PET-MAD-S 1.6 (machine-learned potential) predicts that As3B7P2Sb2 (R3m, No. 160) (biaxial ε∥ = +1.2%, (11-20) plane) (remark: without LO-TO splitting) has a highest phonon wavenumber at q = 0 (without LO–TO splitting) of 779 1/cm.
SCAN predicts that anti-rutile NTi2 (+1.5% axial strain along [110] at fixed cross-section) has a DOS within ~0.2 eV of EF of 0.469 states/eV per atom.
GGA-PBEsol predicts that AgBaCu (P-6m2, No. 187) has an electron-phonon resistivity at 300 K of 15 uOhm cm.
PBEsol+SOC predicts that Ag2Ni5Pd3 (C2, No. 5) has a DOS within ~0.4 eV of EF of 1.472 states/eV per atom, a largest on-site spin moment of 0.713 Bohr magnetons and a largest orbital moment magnitude on any atom of 0.073 Bohr magnetons.
GGA-PBEsol predicts that SrBe2As2 (I4/mmm) has a bulk modulus K of 66 GPa.
r²SCAN predicts that N4Si2SrZn (I-4, No. 82) has a formation energy per atom of -1.0 eV/atom.
GGA-PBEsol gives As2In3P (Cmc2_1, No. 36) a wavenumber of the lowest-lying optical phonon at the Brillouin zone centre (negative if imaginary) of 41.46 1/cm, a Tr(κL)/3 at 300 K of 24.98 W m⁻¹ K⁻¹ and a mean κ_lat of the monoisotopic crystal at T = 300 K of 25.02 W m⁻¹ K⁻¹.
r²SCAN predicts that C2CdN4Zn (R-3m, No. 166) (superlattice with a 1 + 1 repeat) has a V/N of 12 A^3/atom.
WC predicts that W3NbC4 (P-6m2) (remark: doubtful: it includes the strain energy of another functional's geometry) has a formation energy per atom of -0.2 eV/atom.
MACE-MPA-0 (machine-learned potential) predicts that stannite Ag2S4SiZn has a formation energy per atom of -0.5 eV/atom.
rSCAN gives La2O3Y (P-3m1, No. 164) a formation energy per atom of -3.2 eV/atom.
MS-B86bl predicts that Ni2RhSc (P4/mmm, No. 123) (lattice fixed to that of ScRhPt2) has a DOS within ~0.2 eV of EF of 0.773 states/eV per atom, a Fermi velocity averaged over the Fermi surface of 3.284 10⁵ m/s, a spin polarisation near the Fermi level of -36.30 % and a largest on-site spin moment of 0.608 Bohr magnetons.
MACE-MPA-0 (machine-learned potential) gives Rb3AlGa2Bi3H3 (R3) a S-wave velocity of the polycrystalline material of 1.362 km/s and a Debye temperature from elastic constants of 148.4 K.
PET-OMat-S (machine-learned potential) gives GaNbZn2 (P4/mmm, No. 123) a polycrystalline shear modulus in the Voigt-Reuss-Hill approximation of 74.01 GPa, a Young's modulus (Voigt–Reuss–Hill average) of 184.4 GPa, an elastic modulus C11 of 214.5 GPa, an elastic modulus C12 of 81.77 GPa, an elastic modulus C13 of 75.21 GPa and an elastic modulus C33 of 196.0 GPa.
GGA-PBEsol gives Al3BNi8 (P422, No. 89) a formation energy per atom of -0.2 eV/atom.
vdW-DF2 predicts that CaO2Sr (R-3m, No. 166) has a formation energy per atom of -3.3 eV/atom.
r²SCAN gives CaYIrRh3 (R3m) a V/N of 18 A^3/atom.
DFT-LDA gives PtAg3 (Pm-3m) (at 8 GPa) a DOS within ~0.2 eV of EF of 0.308 states/eV per atom and a Fermi velocity averaged over the Fermi surface of 7.979 10⁵ m/s.
HSE predicts that MnNb4 (I4/m, No. 87) (biaxial ε∥ = +3%, (001) plane) has a calculated energy band gap of 0.0 eV.
r²SCAN gives MoRu2W (Cmmm, No. 65) a V/N of 15 A^3/atom.
DFT-LDA gives AlB2GaN4 (R3m, No. 160) an electron effective mass m* of 0.42 m0.
r²SCAN predicts that AgSe2Tl (R-3m, No. 166) (biaxial ε∥ = -1.2%, (11-20) plane) (remark: without LO-TO splitting) has a highest phonon wavenumber at q = 0 (without LO–TO splitting) of 129 1/cm.
r²SCAN predicts that CuZn2 (P4/nmm, No. 129) (lattice fixed to that of Ag2Cu) has a wavenumber of the lowest-lying optical phonon at the Brillouin zone centre (negative if imaginary) of 31.86 1/cm.
r²SCAN gives Ca3NSb (P6_3/mmc, No. 194) (remark: without LO-TO splitting) a highest phonon wavenumber at q = 0 (without LO–TO splitting) of 613 1/cm.